Calculated properties

* HfTiO4 (space group P2/c): r2SCAN+U total magnetic moment per atom 0.00 Bohr magnetons per atom
* Ag3 Bi1 Se4 (space group C2/m): r2SCAN+rVV10 total magnetic moment per atom 0.00 Bohr magnetons per atom
* Cl16 K7 Na1 Pb4 (space group Cm): r2SCAN+rVV10 total magnetic moment per atom 0.00 Bohr magnetons per atom
* Zr3AlC2 MAX phase (space group P63/mmc): r2SCAN meta-GGA total magnetic moment per atom 0.00 Bohr magnetons per atom